Simulation summary

At the r²SCAN level, RhPd2Pt intermetallic (P63/mmc) shows a states at the Fermi level of 1.25 per eV per atom.

At the r²SCAN level, Li2MnH5 (lithium manganese hydride) (Pmn21) shows a formation energy of -0.21 eV per atom.

According to r²SCAN, Ag5Sn intermetallic (C2) has a resistivity times mean free path along worst axis of 13.6 ×10⁻¹⁶ Ω m².

At the r²SCAN+rVV10 level, InTe2 (Cmcm) shows a plasma frequency of 3.49 eV, a rms Fermi velocity of 7.57 ×10⁵ m/s, a resistivity times mean free path of 37.4 ×10⁻¹⁶ Ω m², a lowest plasma frequency of 1.57 eV, a highest plasma frequency of 5.39 eV and a resistivity times mean free path along best axis of 19.7 ×10⁻¹⁶ Ω m².